First-principles data

- WF5* → WF4* + F* on the Si-terminated tetragonal WSi2(112) surface: rev-vdW-DF2 (remark: further bonds break past the saddle) W-F distance in the transition state (breaking bond) 2.63 Å, magnitude of the transition state's imaginary frequency (rigid slab) 78 cm-1, net Bader charge on the adsorbate in the transition state -1.55 e, zero-point correction to the forward barrier -0.02 eV
- wurtzite GaN with Sc on 50% of the cation sites, (0001) film at -1% biaxial strain, one quasi-random Ga24Sc24N48 cell: GGA-PBEsol (remark: the same calculation in HSE06 missed its lab check) theoretical band gap (counting any defect levels) 2.77 eV
- 2,2,6,6-tetramethyl-3,5-heptanedione (enol) adsorbed on bare TiN(100), coverage 0.56 per nm², intact: r2SCAN+rVV10 net Bader charge on the adsorbate -1.24 e, work function change on adsorption 0.17 eV
- isolated W adatom on Al(111): r2SCAN+rVV10 (remark: functionals disagree on its spin) distance to the nearest Al atom (at its lowest site) 2.45 Å, height above the clean surface's outermost atom (at its lowest site) 1.68 Å, magnitude of its Hirshfeld spin moment (at its lowest site) 1.76 μB
- gaseous SiF2Br2, name: dibromodifluorosilane: r2SCAN-D4//ωB97X-D3(BJ) (remark: not checked against measurements) adiabatic electron affinity 1.06 eV, anion vertical detachment energy 2.90 eV
- threefold-coordinated Si atom with one dangling bond and three O neighbours, near the interface between SiO2 and Si0.75Ge0.25(001) strained to the Si lattice, 3.6 Å into the amorphous SiO2 from interface 2, total charge 0, reaction: Si-H + H2O → Si-OH + H2: HISS + transition-state theory with a kT/h prefactor (remark: one path at one site in one model; an end point may not be fully relaxed; the products have a lower arrangement; not checked against measurements) log10 of the zero-point-corrected reverse rate per second (at 125 °C) -14.1, log10 of the zero-point-corrected reverse rate per second (at 400 °C) -2.9
- gaseous Rh(O)H⁻, doublet, anion of: hydridooxorhodium: ωB97X-D3(BJ) (remark: a ground state's spin is unsure) harmonic wavenumber (mode 1 of 3 in ascending order) 554 cm-1, harmonic wavenumber (mode 2 of 3 in ascending order) 877 cm-1, harmonic wavenumber (mode 3 of 3 in ascending order) 1890 cm-1
- pseudomorphic Ti film on Pd(111): r2SCAN+rVV10 (remark: this method missed its lab check on wetting; the slab's magnetism may be an artefact) energy per atom to add monolayer 3 from the unstrained bulk metal 0.19 eV